First-principles data

Formula, System, Theory, Remark, "Y 3d5/2 binding energy (referenced to the vacuum level, calibrated to one measured line) [eV]"
bixbyite Y₂O₃(111) fluorinated to 3.1 bridge-bonded F atoms nm⁻², surface Y atom (bonded to 5 O and F; 1.2 Å below the surface's top heavy atom; one of 7 alike), PBEsol ΔSCF on r²SCAN+rVV10 geometries, "its lab check passed, but had no case like this; its calibration, in a metal, may not carry over; less sure for a transition metal in a compound", 161.28